DFT results

- orthorhombic lithium tetrafluoroaluminate (LiAlF4) (Cmmm): r²SCAN (remark: doubtful: two programs disagree under PBEsol) lattice constant b 6.577 Å
- monoclinic selenium tetrafluoride (SeF4) (P21): rVV10 lattice constant b 5.310 Å, density 3.264 g/cm³, mean distance to the nearest neighbour 1.812 Å, β of the conventional cell 91.94 °, shortest distance from Se to its first shell of neighbours 1.744 Å, longest distance from Se to its first shell of neighbours 1.916 Å